LDA run on Pd3Au3InSb [Pm] (remark: doubtful: it includes the strain energy of another functional's geometry) finished: energy of mixing from Pd6InSb and Au6InSb in the P-6m2 structure = -24.63 meV/atom